With DFT-r2SCAN, we obtain for a regular Si atom (as a self-trapping site) near the interface of amorphous HfO2 on amorphous SiO2 (2.9 Å into the amorphous SiO2 from interface 1, at a site bonded to 4 O) (remark: one site in one model; one charge is only metastable; the same calculation in HSE06 missed its lab check) a transition level above valence band of amorphous HfO2 (0/-1) of 5.36 eV.

Calculations on O vacancy with added H near the amorphous HfO2/amorphous Al2O3 interface (5.5 Å from interface 1 on the amorphous HfO2 side) with DFT-r2SCAN (remark: one site in one model; the passivant doesn't stay bonded at the defect; includes a wider rearrangement of the stack; an unsure charge correction; the same calculation in HSE06 missed its lab check) yield a transition level above valence band of amorphous HfO2 (+3/+1) of 2.44 eV.